Relaxed structures from a DFT study of these cases:
- MoCl5 adsorbed on a full inhibitor layer of 1,2-ethanedithiol (bound by ethanedithiol + OH* → C2H5S2* + H2O; 2.7 per nm²) on amorphous Al2O3 with 7.2 OH per nm²
- the reaction [C2H5S2]* + MoCl5 → Cl* + [C2H5S2]MoCl4 at a full inhibitor layer of 1,2-ethanedithiol (bound by ethanedithiol + OH* → C2H5S2* + H2O; 2.7 per nm²) on amorphous Al2O3 with 7.2 OH per nm²
- the reaction MoCl5 → MoCl4* + Cl* at a full inhibitor layer of 1,2-ethanedithiol (bound by ethanedithiol + OH* → C2H5S2* + H2O; 2.7 per nm²) on amorphous Al2O3 with 7.2 OH per nm²
- the reaction O-H* + MoCl5 → O-MoCl4* + HCl at a full inhibitor layer of 1,2-ethanedithiol (bound by ethanedithiol + OH* → C2H5S2* + H2O; 2.7 per nm²) on amorphous Al2O3 with 7.2 OH per nm²
- MoCl5 adsorbed on a full inhibitor layer of 1,2-ethanedithiol (bound by ethanedithiol + OH* → C2H5S2* + H2O; 2.7 per nm²), less one molecule per cell, on amorphous Al2O3 with 7.2 OH per nm²
- the reaction [C2H5S2]* + MoCl5 → Cl* + [C2H5S2]MoCl4 at a full inhibitor layer of 1,2-ethanedithiol (bound by ethanedithiol + OH* → C2H5S2* + H2O; 2.7 per nm²), less one molecule per cell, on amorphous Al2O3 with 7.2 OH per nm²
- the reaction MoCl5 → MoCl4* + Cl* at a full inhibitor layer of 1,2-ethanedithiol (bound by ethanedithiol + OH* → C2H5S2* + H2O; 2.7 per nm²), less one molecule per cell, on amorphous Al2O3 with 7.2 OH per nm²
- the reaction O-H* + MoCl5 → O-MoCl4* + HCl at a full inhibitor layer of 1,2-ethanedithiol (bound by ethanedithiol + OH* → C2H5S2* + H2O; 2.7 per nm²), less one molecule per cell, on amorphous Al2O3 with 7.2 OH per nm²

They can include metastable forms and reference structures, such as a clean host or a free molecule. Learned potentials proposed many of the starting structures, and made any amorphous part.

A slab (Al36C6Cl5H26MoO58S6, net moment 1 μB), relaxed in r2SCAN+rVV10 with the first 52 atoms held:
138
Lattice="10.3634 0 0 -0.0736 10.699 0 0 0 30" pbc="T T F"
H 0.559 4.656 6
H 9.607 0.713 6.199
H 5.632 10.403 6.731
O 0.467 5.129 6.829
O 9.748 10.666 6.761
H 9.216 6.821 7.071
O 5.081 10.394 7.52
H 5.85 3.325 7.611
H 1.074 0.032 7.696
O 8.667 6.339 7.703
O 9.895 2.857 7.856
O 7.309 9.059 7.923
O 7.394 1.112 8.008
O 5.21 2.731 8.013
O 2.407 3.369 8.13
Al 9.449 4.684 8.081
Al 1.776 5.05 8.104
O 2.843 6.349 8.106
Al 8.641 10.293 8.097
O 1.708 0.529 8.281
Al 1.059 2.227 8.485
Al 5.694 1.061 8.626
O 7.882 4.029 8.639
O 9.609 8.793 8.656
Al 8.473 2.212 8.85
Al 5.698 9.097 8.78
Al 8.071 7.672 8.858
O 3.776 9.044 9.201
Al 3.864 3.176 9.336
O 0.419 4.942 9.326
O 9.387 0.712 9.424
Al 3.141 7.388 9.432
O 4.031 1.361 9.509
O 6.329 7.542 9.528
Al 2.936 10.63 9.5
O 5.972 10.427 9.972
Al 6.879 4.149 10.114
O 0.801 2.328 10.245
O 5.134 4.168 10.174
Al 10.305 8.272 10.16
O 1.593 7.613 10.329
O 9.011 7.104 10.36
O 7.605 2.534 10.503
O 2.728 4.054 10.619
Al 0.226 0.58 10.739
O 4.096 6.629 10.674
Al 0.954 4.024 10.781
O 1.936 10.629 10.955
O 7.274 5.504 11.122
Al 5.875 6.843 11.183
O 9.971 9.604 11.252
Al 4.009 4.947 11.604
Al 5.88 10.122 11.647
Al 8.885 5.931 11.722
O 10.056 4.546 11.947
Al 8.012 1.814 12.09
Al 1.997 7.277 12.077
O 9.725 1.289 12.217
O 6.369 8.458 12.214
O 4.379 10.537 12.523
O 6.869 0.563 12.58
O 2.479 5.649 12.552
O 5.244 5.96 12.6
O 0.291 7.441 12.668
Al 2.541 10.381 12.689
O 4.516 3.58 12.78
Al 10.094 9.135 12.897
O 2.748 8.529 13.075
O 7.654 3.099 13.218
O 2.297 1.424 13.324
O 8.622 5.931 13.528
O 0.888 10.222 13.541
Al 0.369 1.206 13.725
Al 3.522 2.539 13.762
Al 6.034 3.339 13.8
Al 9.637 4.365 13.832
Al 7.096 8.516 13.895
O 8.838 8.618 13.967
Al 5.352 0.214 14.063
O 0.168 2.877 14.342
Al 2.257 5.405 14.283
Al 5.186 6.145 14.293
Al 9.947 7.023 14.423
O 5.06 1.903 14.49
O 0.56 5.497 14.529
H 1.649 3.356 14.834
O 2.596 3.713 14.765
O 3.532 6.544 14.83
O 6.498 7.168 14.827
O 6.651 10.024 14.81
O 6.023 4.706 14.915
Al 2.866 8.307 14.949
O 9.468 0.813 15.043
O 3.9 9.915 14.962
O 1.035 7.997 15.212
O 8.666 4.169 15.427
Al 7.6 5.636 15.406
Al 9.276 2.537 15.744
Al 8.068 0.038 15.787
O 8.952 6.769 15.935
H 3.919 10.178 15.911
H 0.967 7.817 16.164
H 1.893 1.146 16.274
O 7.725 1.717 16.4
H 8.696 7.557 16.467
H 5.376 8.051 16.722
H 3.464 2.957 17.029
H 4.356 5.67 16.963
H 7.212 1.971 17.177
C 1.878 1.512 17.305
S 3.032 8.269 17.323
S 0.567 2.789 17.42
S 8.007 9.291 17.462
S 4.629 0.991 17.608
C 4.768 7.724 17.564
C 3.21 2.135 17.698
S 6.596 5.575 17.745
C 4.868 6.218 17.753
H 1.622 0.676 17.959
H 9.545 0.201 18.534
H 7.167 6.582 18.451
H 5.156 8.227 18.451
H 4.27 0.188 18.625
H 3.168 2.534 18.709
Cl 9.752 5.484 18.67
H 4.425 5.911 18.7
H 10.104 9.245 18.66
C 9.204 9.859 18.727
Cl 8.268 2.642 19.505
Mo 0.053 3.581 19.768
Cl 2.153 4.559 20
C 8.581 9.759 20.11
H 7.7 10.399 20.17
Cl 0.92 1.542 20.453
S 7.991 8.102 20.571
H 9.194 7.512 20.684
H 9.292 10.104 20.862
Cl 9.816 4.229 21.875

A slab (Al36C6Cl5H26MoO58S6, net moment 1 μB), relaxed in r2SCAN+rVV10 with the first 52 atoms held:
138
Lattice="10.3634 0 0 -0.0736 10.699 0 0 0 30" pbc="T T F"
H 0.559 4.656 6
H 9.607 0.713 6.199
H 5.632 10.403 6.731
O 0.467 5.129 6.829
O 9.748 10.666 6.761
H 9.216 6.821 7.071
O 5.081 10.394 7.52
H 5.85 3.325 7.611
H 1.074 0.032 7.696
O 8.667 6.339 7.703
O 9.895 2.857 7.856
O 7.309 9.059 7.923
O 7.394 1.112 8.008
O 5.21 2.731 8.013
O 2.407 3.369 8.13
Al 9.449 4.684 8.081
Al 1.776 5.05 8.104
O 2.843 6.349 8.106
Al 8.641 10.293 8.097
O 1.708 0.529 8.281
Al 1.059 2.227 8.485
Al 5.694 1.061 8.626
O 7.882 4.029 8.639
O 9.609 8.793 8.656
Al 8.473 2.212 8.85
Al 5.698 9.097 8.78
Al 8.071 7.672 8.858
O 3.776 9.044 9.201
Al 3.864 3.176 9.336
O 0.419 4.942 9.326
O 9.387 0.712 9.424
Al 3.141 7.388 9.432
O 4.031 1.361 9.509
O 6.329 7.542 9.528
Al 2.936 10.63 9.5
O 5.972 10.427 9.972
Al 6.879 4.149 10.114
O 0.801 2.328 10.245
O 5.134 4.168 10.174
Al 10.305 8.272 10.16
O 1.593 7.613 10.329
O 9.011 7.104 10.36
O 7.605 2.534 10.503
O 2.728 4.054 10.619
Al 0.226 0.58 10.739
O 4.096 6.629 10.674
Al 0.954 4.024 10.781
O 1.936 10.629 10.955
O 7.274 5.504 11.122
Al 5.875 6.843 11.183
O 9.971 9.604 11.252
Al 4.009 4.947 11.604
Al 8.882 5.938 11.716
Al 5.898 10.128 11.651
O 10.033 4.534 11.94
Al 8.032 1.818 12.083
Al 1.988 7.26 12.079
O 9.752 1.305 12.23
O 6.379 8.455 12.212
O 4.392 10.519 12.529
O 6.902 0.568 12.567
O 2.471 5.64 12.55
O 5.24 5.96 12.601
O 4.544 3.547 12.742
O 0.269 7.423 12.657
Al 2.55 10.369 12.687
Al 10.083 9.116 12.893
O 2.735 8.521 13.069
O 7.703 3.116 13.219
O 2.308 1.398 13.34
O 8.589 5.928 13.524
O 0.881 10.192 13.548
Al 0.406 1.173 13.722
Al 3.505 2.578 13.787
Al 6.042 3.322 13.774
Al 9.573 4.358 13.8
Al 7.082 8.503 13.899
O 8.828 8.616 13.975
Al 5.317 0.206 14.084
O 0.257 2.895 14.338
Al 2.247 5.342 14.291
Al 5.163 6.126 14.296
Al 9.939 6.999 14.423
O 5.069 1.9 14.485
O 0.528 5.471 14.494
H 1.208 3.258 14.617
O 2.605 3.714 14.742
O 3.512 6.541 14.826
O 6.478 7.157 14.833
O 6.637 10.023 14.803
O 6.033 4.69 14.896
Al 2.851 8.283 14.938
O 9.473 0.877 15.035
O 3.879 9.904 14.966
O 1.019 7.972 15.215
O 8.668 4.14 15.417
Al 7.585 5.623 15.388
Al 8.075 0.033 15.749
Al 9.261 2.537 15.846
O 8.94 6.739 15.938
H 3.879 10.154 15.917
H 1.923 1.226 16.216
H 0.971 7.768 16.163
O 7.717 1.691 16.426
H 8.674 7.547 16.44
H 5.362 8.06 16.721
H 3.482 3.018 16.907
H 4.314 5.694 16.94
H 7.168 1.896 17.194
C 1.915 1.576 17.253
S 3.018 8.296 17.322
S 0.597 2.837 17.425
S 8.126 9.3 17.436
S 4.653 1.076 17.578
C 3.241 2.229 17.621
C 4.748 7.736 17.561
H 0.082 9.984 17.565
S 6.546 5.563 17.742
C 4.826 6.228 17.74
H 1.704 0.724 17.9
C 9.665 9.785 18.304
H 7.127 6.571 18.428
H 5.139 8.229 18.454
H 3.196 2.673 18.614
H 4.321 0.35 18.659
Cl 9.559 5.206 18.686
H 4.37 5.919 18.68
H 0.094 7.807 18.707
H 9.535 0.01 18.85
C 10.149 8.702 19.251
Cl 8.285 2.287 19.604
H 0.662 9.07 19.787
Mo 10.332 3.421 19.888
Cl 2.009 4.53 20.138
Cl 1.011 1.439 20.377
S 8.91 8.11 20.439
H 8.556 9.324 20.902
Cl 9.663 4.103 21.936

A slab (Al36C6H26O58S6), relaxed in r2SCAN+rVV10 with the first 52 atoms held:
132
Lattice="10.3634 0 0 -0.0736 10.699 0 0 0 27.5" pbc="T T F"
H 0.559 4.656 6
H 9.607 0.713 6.199
H 5.632 10.403 6.731
O 0.467 5.129 6.829
O 9.748 10.666 6.761
H 9.216 6.821 7.071
O 5.081 10.394 7.52
H 5.85 3.325 7.611
H 1.074 0.032 7.696
O 8.667 6.339 7.703
O 9.895 2.857 7.856
O 7.309 9.059 7.923
O 7.394 1.112 8.008
O 5.21 2.731 8.013
O 2.407 3.369 8.13
Al 9.449 4.684 8.081
Al 1.776 5.05 8.104
O 2.843 6.349 8.106
Al 8.641 10.293 8.097
O 1.708 0.529 8.281
Al 1.059 2.227 8.485
Al 5.694 1.061 8.626
O 7.882 4.029 8.639
O 9.609 8.793 8.656
Al 8.473 2.212 8.85
Al 5.698 9.097 8.78
Al 8.071 7.672 8.858
O 3.776 9.044 9.201
Al 3.864 3.176 9.336
O 0.419 4.942 9.326
O 9.387 0.712 9.424
Al 3.141 7.388 9.432
O 4.031 1.361 9.509
O 6.329 7.542 9.528
Al 2.936 10.63 9.5
O 5.972 10.427 9.972
Al 6.879 4.149 10.114
O 0.801 2.328 10.245
O 5.134 4.168 10.174
Al 10.305 8.272 10.16
O 1.593 7.613 10.329
O 9.011 7.104 10.36
O 7.605 2.534 10.503
O 2.728 4.054 10.619
Al 0.226 0.58 10.739
O 4.096 6.629 10.674
Al 0.954 4.024 10.781
O 1.936 10.629 10.955
O 7.274 5.504 11.122
Al 5.875 6.843 11.183
O 9.971 9.604 11.252
Al 4.009 4.947 11.604
Al 5.884 10.119 11.646
Al 8.884 5.926 11.72
O 10.06 4.549 11.95
Al 8.011 1.814 12.091
Al 2 7.282 12.078
O 9.726 1.289 12.221
O 6.375 8.456 12.211
O 4.382 10.532 12.517
O 6.874 0.555 12.588
O 2.483 5.655 12.555
O 5.244 5.963 12.6
O 0.298 7.453 12.677
Al 2.543 10.389 12.692
O 4.506 3.59 12.784
Al 10.093 9.146 12.899
O 2.756 8.53 13.079
O 7.64 3.114 13.189
O 2.298 1.428 13.314
O 8.625 5.937 13.527
O 0.891 10.223 13.548
Al 0.367 1.209 13.738
Al 3.514 2.547 13.767
Al 6.032 3.341 13.794
Al 9.65 4.358 13.837
Al 7.097 8.515 13.893
O 8.839 8.625 13.972
Al 5.351 0.223 14.051
Al 2.261 5.403 14.283
Al 5.185 6.142 14.292
O 0.191 2.881 14.357
Al 9.956 7.028 14.421
O 5.059 1.908 14.476
O 0.565 5.505 14.527
H 1.629 3.356 14.823
O 2.588 3.715 14.774
O 3.536 6.546 14.842
O 6.503 7.162 14.821
O 6.623 10.007 14.817
O 6.022 4.706 14.916
Al 2.876 8.315 14.944
O 9.462 0.818 15.042
O 3.869 9.95 14.956
O 1.055 7.996 15.235
O 8.657 4.166 15.398
Al 7.619 5.635 15.353
Al 8.05 0.052 15.755
Al 9.297 2.547 15.795
O 8.965 6.763 15.933
H 3.842 10.245 15.891
H 1.8 1.434 16.191
H 0.991 7.772 16.177
O 7.634 1.727 16.298
H 8.701 7.552 16.459
H 5.441 8.078 16.684
H 6.992 1.996 16.962
H 4.452 5.708 17.001
H 3.178 3.23 17.183
C 1.712 1.639 17.264
S 3.109 8.301 17.335
H 0.202 9.553 17.391
S 8.157 9.36 17.491
S 4.473 1.287 17.593
S 0.258 2.695 17.632
C 4.856 7.772 17.551
S 6.698 5.615 17.739
H 1.607 0.672 17.759
C 2.972 2.329 17.762
C 4.973 6.272 17.775
C 9.813 9.789 18.147
H 9.91 0.17 18.323
H 7.34 6.665 18.293
H 5.26 8.303 18.415
H 4.18 0.404 18.563
H 0.847 7.106 18.633
H 4.544 5.987 18.736
H 2.873 2.617 18.808
S 10.079 7.246 19.354
C 10.115 9.062 19.444
H 0.733 9.371 19.809
H 9.377 9.324 20.205

A slab (Al36C6H26O58S6), relaxed in r2SCAN+rVV10 with the first 52 atoms held:
132
Lattice="10.3634 0 0 -0.0736 10.699 0 0 0 27.5" pbc="T T F"
H 0.559 4.656 6
H 9.607 0.713 6.199
H 5.632 10.403 6.731
O 0.467 5.129 6.829
O 9.748 10.666 6.761
H 9.216 6.821 7.071
O 5.081 10.394 7.52
H 5.85 3.325 7.611
H 1.074 0.032 7.696
O 8.667 6.339 7.703
O 9.895 2.857 7.856
O 7.309 9.059 7.923
O 7.394 1.112 8.008
O 5.21 2.731 8.013
O 2.407 3.369 8.13
Al 9.449 4.684 8.081
Al 1.776 5.05 8.104
O 2.843 6.349 8.106
Al 8.641 10.293 8.097
O 1.708 0.529 8.281
Al 1.059 2.227 8.485
Al 5.694 1.061 8.626
O 7.882 4.029 8.639
O 9.609 8.793 8.656
Al 8.473 2.212 8.85
Al 5.698 9.097 8.78
Al 8.071 7.672 8.858
O 3.776 9.044 9.201
Al 3.864 3.176 9.336
O 0.419 4.942 9.326
O 9.387 0.712 9.424
Al 3.141 7.388 9.432
O 4.031 1.361 9.509
O 6.329 7.542 9.528
Al 2.936 10.63 9.5
O 5.972 10.427 9.972
Al 6.879 4.149 10.114
O 0.801 2.328 10.245
O 5.134 4.168 10.174
Al 10.305 8.272 10.16
O 1.593 7.613 10.329
O 9.011 7.104 10.36
O 7.605 2.534 10.503
O 2.728 4.054 10.619
Al 0.226 0.58 10.739
O 4.096 6.629 10.674
Al 0.954 4.024 10.781
O 1.936 10.629 10.955
O 7.274 5.504 11.122
Al 5.875 6.843 11.183
O 9.971 9.604 11.252
Al 4.009 4.947 11.604
Al 5.908 10.12 11.646
Al 8.877 5.938 11.718
O 10.047 4.555 11.948
Al 8.035 1.819 12.084
Al 1.991 7.269 12.086
O 9.758 1.315 12.219
O 6.399 8.446 12.201
O 4.4 10.516 12.515
O 6.912 0.553 12.576
O 2.476 5.649 12.562
O 5.243 5.962 12.599
O 0.282 7.456 12.691
Al 2.557 10.388 12.687
O 4.527 3.555 12.753
Al 10.087 9.146 12.902
O 2.747 8.53 13.073
O 7.677 3.126 13.183
O 2.325 1.417 13.331
O 8.61 5.958 13.533
O 0.893 10.217 13.543
Al 0.424 1.206 13.714
Al 3.509 2.589 13.832
Al 6.037 3.325 13.754
Al 9.63 4.385 13.814
Al 7.088 8.49 13.887
O 8.837 8.663 14.017
Al 5.336 0.219 14.055
O 0.288 2.924 14.322
Al 2.268 5.346 14.308
Al 5.163 6.119 14.293
O 5.09 1.901 14.479
O 0.552 5.508 14.519
Al 9.975 7.037 14.453
H 1.223 3.268 14.653
O 2.626 3.731 14.785
O 3.526 6.553 14.837
O 6.491 7.144 14.819
O 6.614 9.986 14.794
O 6.039 4.689 14.884
Al 2.881 8.296 14.929
O 9.451 0.914 14.959
O 3.875 9.951 14.954
Al 7.607 5.625 15.31
O 1.055 8.014 15.256
O 8.662 4.15 15.375
Al 8.097 0.019 15.637
Al 9.207 2.535 15.848
H 3.859 10.101 15.921
O 8.94 6.747 15.951
O 7.566 1.659 16.231
H 0.984 7.891 16.215
H 1.802 1.364 16.3
H 8.651 7.513 16.483
H 6.759 1.968 16.653
H 5.533 8.026 16.741
H 4.395 5.678 16.935
H 0.802 0.311 17.315
C 1.356 1.253 17.297
S 3.191 8.371 17.321
S 8.576 9.499 17.429
S 0.189 2.636 17.622
C 4.889 7.715 17.563
S 6.625 5.493 17.704
C 4.92 6.203 17.733
S 3.836 2.339 17.971
H 6.363 10.245 18.167
C 2.457 1.182 18.344
H 2.87 0.172 18.355
H 7.252 6.486 18.362
H 5.268 8.182 18.475
C 7.372 10.287 18.585
H 7.739 0.634 18.691
H 4.461 5.895 18.672
H 4.63 1.91 18.97
H 2.054 1.425 19.328
H 7.122 8.554 19.856
C 7.4 9.606 19.937
H 8.394 9.649 20.382
S 6.175 10.331 21.072
H 6.876 0.81 21.236

A slab (Al36C6Cl5H26MoO58S6, net moment 1 μB), relaxed in r2SCAN+rVV10 with the first 52 atoms held:
138
Lattice="10.3634 0 0 -0.0736 10.699 0 0 0 30" pbc="T T F"
H 0.559 4.656 6
H 9.607 0.713 6.199
H 5.632 10.403 6.731
O 0.467 5.129 6.829
O 9.748 10.666 6.761
H 9.216 6.821 7.071
O 5.081 10.394 7.52
H 5.85 3.325 7.611
H 1.074 0.032 7.696
O 8.667 6.339 7.703
O 9.895 2.857 7.856
O 7.309 9.059 7.923
O 7.394 1.112 8.008
O 5.21 2.731 8.013
O 2.407 3.369 8.13
Al 9.449 4.684 8.081
Al 1.776 5.05 8.104
O 2.843 6.349 8.106
Al 8.641 10.293 8.097
O 1.708 0.529 8.281
Al 1.059 2.227 8.485
Al 5.694 1.061 8.626
O 7.882 4.029 8.639
O 9.609 8.793 8.656
Al 8.473 2.212 8.85
Al 5.698 9.097 8.78
Al 8.071 7.672 8.858
O 3.776 9.044 9.201
Al 3.864 3.176 9.336
O 0.419 4.942 9.326
O 9.387 0.712 9.424
Al 3.141 7.388 9.432
O 4.031 1.361 9.509
O 6.329 7.542 9.528
Al 2.936 10.63 9.5
O 5.972 10.427 9.972
Al 6.879 4.149 10.114
O 0.801 2.328 10.245
O 5.134 4.168 10.174
Al 10.305 8.272 10.16
O 1.593 7.613 10.329
O 9.011 7.104 10.36
O 7.605 2.534 10.503
O 2.728 4.054 10.619
Al 0.226 0.58 10.739
O 4.096 6.629 10.674
Al 0.954 4.024 10.781
O 1.936 10.629 10.955
O 7.274 5.504 11.122
Al 5.875 6.843 11.183
O 9.971 9.604 11.252
Al 4.009 4.947 11.604
Al 5.903 10.127 11.648
Al 8.884 5.918 11.711
O 10.044 4.523 11.941
Al 8.007 1.838 12.105
Al 2.002 7.27 12.078
O 9.732 1.315 12.189
O 6.383 8.463 12.198
O 4.394 10.539 12.512
O 6.887 0.563 12.605
O 2.481 5.64 12.571
O 5.236 5.977 12.6
O 0.308 7.46 12.672
Al 2.572 10.402 12.688
O 4.506 3.614 12.805
Al 10.118 9.175 12.922
O 2.707 8.564 13.068
O 2.35 1.526 13.219
O 7.652 3.191 13.152
Al 0.552 1.39 13.53
O 8.606 5.932 13.506
O 0.855 10.351 13.581
Al 3.551 2.595 13.842
Al 6.048 3.371 13.799
Al 9.551 4.268 13.827
Al 7.112 8.534 13.882
O 8.848 8.621 13.947
Al 5.357 0.228 14.056
Al 2.238 5.368 14.307
Al 5.152 6.158 14.292
O 10.302 2.731 14.386
Al 9.969 6.993 14.384
O 5.098 1.918 14.473
O 0.534 5.432 14.492
O 3.501 6.574 14.829
O 6.492 7.174 14.792
O 6.542 9.934 14.841
O 2.744 3.764 14.926
O 6.018 4.737 14.913
Al 2.848 8.325 14.943
O 3.797 10.012 14.922
O 1.024 8.014 15.188
Al 7.609 5.692 15.253
O 8.613 4.237 15.414
H 2.113 3.446 15.688
O 8.515 1.248 15.789
O 8.967 6.762 15.878
H 3.805 10.196 15.883
Al 9.291 2.76 16.08
H 0.844 8.048 16.14
Al 7.443 10.66 16.237
H 0.758 0.542 16.485
H 8.807 7.486 16.516
H 5.428 8.165 16.675
H 2.435 1.012 16.864
C 1.394 1.086 17.193
S 0.938 2.865 17.23
H 4.442 5.775 17.171
S 3.098 8.393 17.306
Cl 5.83 0.644 17.447
S 8.614 9.221 17.529
C 4.841 7.898 17.554
H 7.344 2.405 17.69
S 6.747 5.909 17.709
O 8.068 3.058 17.788
C 4.985 6.412 17.87
H 7.331 7.092 18.048
H 5.227 8.485 18.389
H 1.255 10.075 18.503
C 1.25 0.462 18.57
Cl 9.64 5.361 18.727
H 4.666 6.167 18.883
H 0.273 0.714 18.987
H 3.469 0.252 19.334
C 8.174 9.684 19.261
H 8.384 0.063 19.369
Cl 5.641 3.413 19.409
Mo 7.828 4.137 19.432
H 7.122 9.463 19.437
S 2.478 1.048 19.775
H 8.934 7.844 20.097
H 10.113 9.15 20.084
C 9.057 8.92 20.229
Cl 8.846 2.73 20.827
Cl 7.241 5.741 20.992
S 8.585 9.242 21.952
H 9.123 10.471 22.033

A slab (Al36C6H26O58S6), relaxed in r2SCAN+rVV10 with the first 52 atoms held:
132
Lattice="10.3634 0 0 -0.0736 10.699 0 0 0 27.5" pbc="T T F"
H 0.559 4.656 6
H 9.607 0.713 6.199
H 5.632 10.403 6.731
O 0.467 5.129 6.829
O 9.748 10.666 6.761
H 9.216 6.821 7.071
O 5.081 10.394 7.52
H 5.85 3.325 7.611
H 1.074 0.032 7.696
O 8.667 6.339 7.703
O 9.895 2.857 7.856
O 7.309 9.059 7.923
O 7.394 1.112 8.008
O 5.21 2.731 8.013
O 2.407 3.369 8.13
Al 9.449 4.684 8.081
Al 1.776 5.05 8.104
O 2.843 6.349 8.106
Al 8.641 10.293 8.097
O 1.708 0.529 8.281
Al 1.059 2.227 8.485
Al 5.694 1.061 8.626
O 7.882 4.029 8.639
O 9.609 8.793 8.656
Al 8.473 2.212 8.85
Al 5.698 9.097 8.78
Al 8.071 7.672 8.858
O 3.776 9.044 9.201
Al 3.864 3.176 9.336
O 0.419 4.942 9.326
O 9.387 0.712 9.424
Al 3.141 7.388 9.432
O 4.031 1.361 9.509
O 6.329 7.542 9.528
Al 2.936 10.63 9.5
O 5.972 10.427 9.972
Al 6.879 4.149 10.114
O 0.801 2.328 10.245
O 5.134 4.168 10.174
Al 10.305 8.272 10.16
O 1.593 7.613 10.329
O 9.011 7.104 10.36
O 7.605 2.534 10.503
O 2.728 4.054 10.619
Al 0.226 0.58 10.739
O 4.096 6.629 10.674
Al 0.954 4.024 10.781
O 1.936 10.629 10.955
O 7.274 5.504 11.122
Al 5.875 6.843 11.183
O 9.971 9.604 11.252
Al 4.009 4.947 11.604
Al 5.884 10.12 11.643
Al 8.877 5.941 11.714
O 10.065 4.594 11.93
Al 8.013 1.822 12.098
Al 2.015 7.276 12.082
O 9.713 1.258 12.209
O 6.385 8.466 12.218
O 4.394 10.556 12.518
O 6.87 0.554 12.599
O 2.492 5.642 12.576
O 5.251 5.964 12.601
O 0.325 7.472 12.692
Al 2.563 10.41 12.684
O 4.463 3.608 12.838
Al 10.118 9.166 12.898
O 2.785 8.538 13.059
O 7.599 3.12 13.18
O 2.319 1.453 13.346
O 8.644 5.974 13.527
O 0.924 10.243 13.521
Al 0.402 1.238 13.714
Al 6.015 3.369 13.805
Al 9.684 4.413 13.81
Al 3.516 2.557 13.867
Al 7.126 8.548 13.895
Al 5.418 0.252 14.032
O 8.868 8.65 13.981
O 0.097 2.903 14.192
Al 2.288 5.377 14.31
Al 5.2 6.164 14.294
Al 9.999 7.062 14.43
O 5.088 1.914 14.519
O 0.596 5.53 14.548
O 3.55 6.565 14.838
O 6.523 7.191 14.814
O 6.691 10.046 14.84
O 6.05 4.738 14.921
Al 2.909 8.324 14.909
O 3.96 9.933 14.942
O 2.752 3.766 14.966
O 9.564 0.819 15.069
O 1.085 8.047 15.23
Al 7.646 5.674 15.329
O 8.695 4.221 15.399
H 2.074 3.395 15.612
Al 9.378 2.596 15.697
Al 8.142 0.069 15.764
O 8.996 6.8 15.945
H 3.946 10.077 15.909
H 1.001 7.934 16.188
O 7.769 1.762 16.317
H 8.759 7.612 16.449
H 5.509 8.12 16.713
H 7.105 2.129 16.902
H 4.462 5.758 16.987
S 0.704 2.751 17.24
H 1.546 5.022 17.312
S 3.172 8.395 17.307
H 10.149 4.987 17.425
S 8.327 9.42 17.521
H 0.274 10.212 17.482
C 4.896 7.816 17.562
S 6.703 5.663 17.741
C 0.701 4.509 17.781
C 4.975 6.312 17.772
H 7.307 6.734 18.294
C 9.874 10.119 18.257
H 5.281 8.331 18.443
H 9.727 0.421 18.626
H 4.535 6.012 18.722
H 0.282 8.243 19.019
C 0.825 4.631 19.288
H 2.297 9.745 19.328
C -0.01 9.229 19.388
H 2.178 2.711 19.623
H 0.817 5.688 19.57
H -0.008 4.139 19.792
S 2.39 3.996 19.964
H 9.562 9.09 20.126
S 1.381 9.97 20.294
